| crystal | space group | system | method | remark | highest zone-center phonon frequency [cm-1] |
|---|---|---|---|---|---|
| CdHgSSe | #160 | at p = 1 GPa | Stillinger-Weber (force field) | without LO-TO splitting | 362 |
| Ti$_{3}$Co$_{3}$GeSi$_{2}$ | #189 | - | SevenNet-0 (machine-learned potential) | without LO-TO splitting | 361 |
| CuSnP2 | I-42d | - | MACE-MPA-0 (machine-learned potential) | without LO-TO splitting | 277 |
| MnIn$_{2}$TiO$_{6}$ | #187 | - | PET-OMat-S (machine-learned potential) | without LO-TO splitting | 630 |